| Formula | Symmetry | System | Method | Remark | Substitution energy [eV] |
|---|---|---|---|---|---|
| CdHgZn<sub>2</sub>Te<sub>4</sub> | Pmm2, orthorhombic | Al replacing Zn, 1 in 8 | HSE06 | doubtful: it includes the strain energy of another functional's geometry | 1.2 |
| Hf<sub>3</sub>Zr<sub>2</sub>C<sub>4</sub>N | R-3m, rhombohedral | S replacing N, 1 in 4 | PBEsol | - | 1.7 |